Simulation summary

## Li5Cl4Br in I4/mmm, at 8 GPa
GGA-PBEsol results
relative volume change: -15.39 %

## LaAl2Pb2 in P-3m1
GGA-PBE results
atomic volume: 29 Å3/atom